crystal; symmetry; theory; enthalpy of formation [eV per atom]
CaBe2P2; P-3m1; hybrid DFT (HSE06); -0.83